amorphous InGaZnO4 cooled from the melt at 3 K/ps, O atom (neighbours Ga at 1.86 Å (which has 4 O), Ga at 1.86 Å (5 O), Zn at 1.93 Å (4 O)), defect-free, melt-quenched sample 6, broadened by 1 eV, energy scale aligned to the experimental peak of ZnO by r2SCAN with a full core hole (remark: not checked against measurements; a learned potential made the glass) => O K-edge σ_abs at peak 1 of 2 1.19 Mb, σ_abs at O K-edge peak 2 of 2 0.53 Mb